Computed values

r2SCAN gives a neutral Cu_In center in AlInCu₂O₄ (space group Pmma) (32-atom supercell, referenced to the pure elements) an E_f of 2.5 eV.